DFT results

Calculations on Ir1 Si2 Ti1 (space group Pmn2_1) with PET-MAD-S 1.6 (machine-learned potential) (remark: without LO-TO splitting) yield a highest Γ-point phonon frequency of 399 cm-1.

With PET-OMat-S (machine-learned potential), we obtain for Ag substituting for Cd in MgCdSSe (space group P3m1) (1 in 9) a substitution energy E_sub of 1.37 eV.